Computed values

Formula	Symmetry	System	Method	E_surf [J m-2]
(001)-oriented scheelite-type NaO₄I surface	-	film 5.9 angstroms in thickness	PET-MAD-S 1.6 (machine-learned potential)	0.3
(010)-oriented intermetallic TaMo surface	Cmmm, orthorhombic	film 9.2 angstroms in thickness	PET-OMAD-S (machine-learned potential)	2.7